a-InGaZnO (In:Ga:Zn = 1:4:1), O atom (bonded to 2 Ga and 1 Zn; 3.89 Å from the defect) at an O vacancy (charge +2; the missing O was bonded to 2 Ga and 1 Zn; nearest metals Ga at 2.3 Å, Zn at 2.4 Å, Ga at 2.6 Å, Ga at 3.5 Å and Ga at 3.6 Å); r2SCAN (remark: not checked against measurements; a learned potential made the glass; without the cell's charged background, about 0.2 eV higher per unit of positive charge; with the core hole its sign may differ); initial-state contribution to the O 1s binding energy shift from the average over O atoms in the defect-free film: -0.14 eV; defect-induced initial-state shift in the O 1s binding energy of the same atom: 0.01 eV
tetragonal Ru-Al compound Ru2Al3 in I4/mmm, W diffusion via vacancies, Al-site substitutional–vacancy pair, vacancy also on the Al site; PBEsol on r2SCAN geometries (remark: not checked against measurements; activation energies built on it missed their lab check); activation energy for migration within the (001) plane: 1.56 eV; upper bound on the 3D migration barrier: 3.81 eV; highest transition-state energy among the impurity hops, referenced to the ground-state impurity–vacancy complex: 1.56 eV